Boltzmann equation in PET-MAD, on a structure that the potential relaxed and DFT didn't run on ZnF2 (P42/mnm), temperature: 300, grain: 20 finished: mean phonon thermal conductivity κph at 300 K and 20 nm grain size from the Boltzmann transport equation with a machine-learned interatomic potential = 4.50 W/m·K
Boltzmann equation in PET-MAD, on a structure that the potential relaxed and DFT didn't run on InAs (P42/mnm), temperature: 300, grain: 20 finished: mean phonon thermal conductivity κph at 300 K and 20 nm grain size from the Boltzmann transport equation with a machine-learned interatomic potential = 2.36 W/m·K
Boltzmann equation in PET-MAD, on a structure that the potential relaxed and DFT didn't run on MgCdZn2S4 (No. 121), temperature: 300, grain: 20 finished: mean phonon thermal conductivity κph at 300 K and 20 nm grain size from the Boltzmann transport equation with a machine-learned interatomic potential = 2.15 W/m·K
Boltzmann equation in PET-MAD, on a structure that the potential relaxed and DFT didn't run on Ta3N5 (No. 63), temperature: 300, grain: 20 finished: mean phonon thermal conductivity κph at 300 K and 20 nm grain size from the Boltzmann transport equation with a machine-learned interatomic potential = 4.23 W/m·K